Calculated properties

When a ruthenium interstitial in wurtzite GaN (P6_3mc, no. 186) (charge 0, atom: Ru with 3 N at 1.82 to 2.25 Å and 6 Ga at 2.25 to 2.73 Å, part of the defect) is calculated with r2SCAN ΔSCF (remark: such values missed their lab check, which had only other elements; the ground state's spin is unsure), the Ru 3d binding energy minus that of ruthenium substituting for gallium in charge state +1 is -3.10 eV, the Ru 3d BE shift due to initial-state effects, relative to the Ru-on-Ga defect at q = +1 is -2.97 eV and the final-state component of the Ru 3d CLS (vs. Ru_Ga with q = +1) is -0.13 eV.